Simulation summary

compound & space group & functional & result \\
\hline
WTiP$_2$ & P$\bar{3}$m1 & r2SCAN meta-GGA & interband contribution to ε$_2$ at 0.5 eV 51; interband contribution to ε$_2$ at 0.75 eV 33; interband contribution to ε$_2$ at 1 eV 34; interband contribution to ε$_2$ at 1.25 eV 32; interband contribution to ε$_2$ at 1.5 eV 33; interband contribution to ε$_2$ at 2 eV 22 \\
Zn$_2$MgBa$_3$ & P4/mmm & r2SCAN meta-GGA & interband contribution to ε$_2$ at 3 eV 4.8; interband contribution to ε$_2$ at 5 eV 2.5 \\
SmCo₂Ge₂ & I4/mmm, No. 139 & r2SCAN meta-GGA & interband contribution to ε$_2$ at 0.5 eV 55; interband contribution to ε$_2$ at 0.75 eV 29; interband contribution to ε$_2$ at 1 eV 21; interband contribution to ε$_2$ at 1.25 eV 18; interband contribution to ε$_2$ at 1.5 eV 13; interband contribution to ε$_2$ at 2 eV 13 \\
AuSc$_4$S$_2$ & Cmcm & r2SCAN meta-GGA & interband contribution to ε$_2$ at 3 eV 7.4; interband contribution to ε$_2$ at 5 eV 6.8 \\
Au2Ga2Al & P63/mmc & r2SCAN meta-GGA & interband contribution to ε$_2$ at 0.5 eV 49; interband contribution to ε$_2$ at 0.75 eV 28; interband contribution to ε$_2$ at 1 eV 24; interband contribution to ε$_2$ at 1.25 eV 20; interband contribution to ε$_2$ at 1.5 eV 16; interband contribution to ε$_2$ at 2 eV 18 \\
Re$_2$Dy & P6$_3$/mmc & r2SCAN meta-GGA & interband contribution to ε$_2$ at 3 eV 18; interband contribution to ε$_2$ at 5 eV 11 \\
Ru$_3$Mn$_5$ & Pmmm & r2SCAN meta-GGA & interband contribution to ε$_2$ at 3 eV 23; interband contribution to ε$_2$ at 5 eV 9.4 \\
ZnRh$_4$Y$_3$ & R$\bar{3}$m & r2SCAN meta-GGA & interband contribution to ε$_2$ at 3 eV 11; interband contribution to ε$_2$ at 5 eV 11 \\